Hg2Nb2O7 pyrochlore: calculated and measured properties

### Band gap
| source | value | notes |
|---|---|---|
| G0W0 with spin-orbit coupling | 1.78 eV | calculated |
| QSGW with the vertex | 2.79 eV | calculated |
| r2SCANh | 1.87 eV | calculated |
| r2SCAN+rVV10 | 1.04 eV | calculated |
| an optimally tuned hybrid with spin-orbit coupling | 1.96 eV | calculated |
| DD-r2SCANH with spin-orbit coupling | 2.10 eV | calculated |
| PBE | 0.64 eV | calculated |
| PBEsol | 0.54 eV | calculated |
| HSE06 | 2.05 eV | calculated |
| HSE06+D3(BJ)-ATM | 2.09 eV | calculated |
| G₀W₀@r2SCAN | 1.85 eV | calculated |
| r2SCAN | 1.04 eV | calculated |
| experiment | 1.8 eV | - |